Calculated properties

compound & symmetry & system & theory & remark & result \\
\hline
gas-phase dissociative electron attachment e⁻ + InMe2(nPr) → InMe(nPr) + CH3⁻ & - & - & PBE0-D3(BJ)//ωB97X-D3(BJ) & not checked against measurements & 0 K thermochemical threshold energy 2.67 eV \\
Zn adatom on a free-standing 1H-WSe2 monolayer with a V_Se2 column vacancy (top and bottom Se of the same column missing) & - & - & HSE06+rVV10 on r²SCAN+rVV10 geometries & not checked against measurements; assumes that the spin changes freely & penetration barrier through the sheet from the landing site 1.88 eV \\
a-InGaO (In:Ga = 2:1) & - & In atom (bonded to 4 O; to 5 O without the defect; 2.97 Å from the defect) at interstitial H (charge -1; as H on metal; nearest metals In at 1.9 Å, Ga at 2.4 Å, In at 2.6 Å, Ga at 2.9 Å and In at 3.0 Å) & HSE06 on r²SCAN geometries & such values missed their lab check, which had only other elements; a learned potential made the glass; usually not the lowest form at this charge & ¹¹⁵In C_Q -221 MHz \\
Ag2ScAl intermetallic & Fm-3m & - & PBEsol & not checked against measurements & EPC constant λ 0.339; λ_tr 0.368; Allen-Dynes logarithmic average phonon frequency 11.1 meV \\
w-AlN & - & Li_i diffusion, path: the lowest for long-range travel along one line, charge +1 & r2SCAN & not checked against measurements & diffusion barrier at -1.5% volume change under isotropic (hydrostatic) strain 1.465 eV; diffusion barrier at +1.5% volume change under isotropic (hydrostatic) strain 1.398 eV; migration barrier E_m (ε_biaxial = -2%, (001) plane) 1.641 eV; migration barrier E_m (ε_biaxial = +2%, (001) plane) 1.240 eV; E_m under [100] uniaxial stress at -1% strain 1.469 eV; E_m under [100] uniaxial stress at +1% strain 1.396 eV \\
gas-phase unimolecular decomposition of the NHF cation to NF + H⁺ & - & - & ωB97M-V//ωB97X-D3(BJ) & not checked against measurements; a ground state's spin is unsure & D(0 K) 4.99 eV \\
a-InZnO (In:Zn = 1:3) & - & Zn atom (bonded to 4 O; 3.31 Å from the defect) at interstitial H (charge -1; as a hydroxyl; nearest metals Zn at 2.3 Å, Zn at 2.5 Å, Zn at 2.6 Å, In at 2.7 Å and Zn at 3.0 Å) & LAK on r²SCAN geometries & such values missed their lab check; a learned potential made the glass; it may ionize in a larger cell; metals trap two of the electrons, and in HSE06 such forms are almost never as stable as charge +1 & ⁶⁷Zn quadrupole coupling C_Q (eQV_zz/h) 22.5 MHz \\
adsorbate-free monoclinic HfO2(-111) surface & - & ordered monolayer of the phosphonic acid C11H26NO3P (R-PO(OH)2 → RPO3H* + H*, R = 11-aminoundecyl, H* on a surface anion), packing density 2.29 molecules/nm², 1 per supercell & r²SCAN+rVV10 on rev-vdW-DF2 geometries & this kind of calculation missed its lab check; such changes were mostly too negative; protons moved, so the layer isn't quite the equation's product & work function change upon coating (vacuum level shift, no band bending) -1.89 eV \\
electron-impact fragmentation of CF2ClCF2Cl gas into the cation CF2ClCF2⁺ and the atomic anion Cl⁻ & - & parent molecule: 1,2-dichlorotetrafluoroethane & ωB97M-V//ωB97X-D3(BJ) & not checked against measurements & 0 K thermochemical threshold energy 8.88 eV \\
decomposition of surface-bound SiCl to Cl* and Si* on Si-terminated NbSi2 (10-12) & - & - & harmonic transition-state theory on rev-vdW-DF2 & this method missed its lab check on barriers & log10 of the forward rate constant in s⁻¹ at 200 °C 5.3; log10 of the forward rate constant in s⁻¹ at 300 °C 6.6; log10 of the forward rate constant in s⁻¹ at 400 °C 7.5; log10(k_rev/s⁻¹) at 300 °C, per site at unit coverages 6.1 \\
gaseous ReBr4 & - & name: rhenium tetrabromide & ωB97M-V without VV10//ωB97X-D3(BJ) & - & μ 0.00 D \\
the gas-phase dissociative ionization e⁻ + LaH(NHMe)2 → La(NHMe)2 + H⁺ + 2 e⁻ & - & - & B2GP-PLYP-D3(BJ)//ωB97X-D3(BJ) & not checked against measurements & 0 K thermochemical threshold energy 16.36 eV \\
reaction cyclo[CH2CH2CH2CH2CHCH]* → cyclo[CH2CH2CH2CHCHCH]* + H* on Si-terminated C49-TiSi2(021) (axes a < c < b) & - & - & rev-vdW-DF2 & - & d(C–H) at the transition state for the bond being cleaved 1.41 Å; abs(ν_imag) at the TS, rigid slab 900 1/cm; net atomic Bader charges summed over the adsorbate in the transition state -0.58 e; ZPE difference between transition state and initial state -0.19 eV \\
H-capped silicon (100)-(2×1) surface, one H on each atom of the dimers & - & reaction Mo(PhEt)2 → Mo(PhEt)* + PhEt (with further changes of bonds; Mo(PhEt)2 = bis(ethylbenzene)molybdenum), in-plane cell area 1.18 nm² & HSE06-D3(BJ)//r²SCAN+rVV10 & r2SCAN+rVV10 missed its lab check on barriers; a lower path may exist; an electron probably moves on adsorption; crowded by its periodic images; from a constrained structure, not a true saddle & E_TS − E_IS, with the adsorbed state as initial state (IS) 2.34 eV \\
a-InGaZnO (In:Ga:Zn = 2:1:1) & - & O atom (bonded to 3 In; 3.00 Å from the defect) at an O vacancy holding one H (charge -1; as H on metal; the missing O was bonded to 4 In; nearest metals In at 1.9 Å, In at 2.4 Å, In at 2.7 Å, In at 2.9 Å and In at 3.5 Å) & LAK on r²SCAN geometries & such values missed their lab check; a learned potential made the glass; it may ionize in a larger cell; metals trap two of the electrons, and in HSE06 such forms are almost never as stable as charge +1 & ¹⁷O C_Q 3.93 MHz \\
vapor-phase conversion of BCl3 and Al(C2H5)3 into BCl2CH2CH3 and Al(C2H5)2Cl by exchange of ligands & - & - & PW6B95-D3(BJ)//ωB97X-D3(BJ) & not checked against measurements & 298 K reaction enthalpy -125.5 kJ/mol \\